Calculated properties

ordered ScSb₀.₅As₀.₅ in R3̄m | PBEsol | volume: 22.1 Å³ per atom
Ti₂Hf₃Se₉Te in P3m1 | MS0 | average DOS within approximately ±0.4 eV of the Fermi level: 0.206 states/eV per atom
AuTa₃ in Cmmm, at 8 GPa | EAM (force field) (remark: doubtful: it relaxed to a cell whose proportions differ from the given one's by over 8%) | VRH shear modulus G: 46.98 GPa | polycrystalline Young's modulus (Hill): 130.6 GPa | Poisson's ratio (Voigt–Reuss–Hill average): 0.390 | aggregate compressional wave velocity VP: 3.840 km/s | polycrystalline shear wave velocity: 1.633 km/s | Debye temperature derived from elastic moduli: 211.9 K
LuIrAl in P-62m, -2.4% biaxial strain in the (0001) plane | HSE12s+SOC | average DOS within approximately ±0.2 eV of the Fermi level: 0.570 states/eV per atom | strain energy: 5.968 meV/atom | mean in-plane stress σ∥ (positive = tensile): -2.241 GPa
Mn₅WSc₄ in P4/mmm, spins ferromagnetic | rVV10 | average DOS within approximately ±0.4 eV of the Fermi level: 1.188 states/eV per atom | spin polarization ratio near the Fermi energy: -50.32 % | highest spin magnetic moment among all atomic sites: 2.053 Bohr magnetons
Al₂CdO₄ in P2₁/m | r2SCAN (remark: doubtful) | direction-averaged hole mass mh (harmonic mean): 0.980 m₀
Zn₇Zr₆ in R3̄m | MACE-MPA-0 (machine-learned potential) | bulk elastic modulus: 92 GPa
SrCa2MoN4 in Pmn21, at 8 GPa | N12 | calculated energy gap: 2.46 eV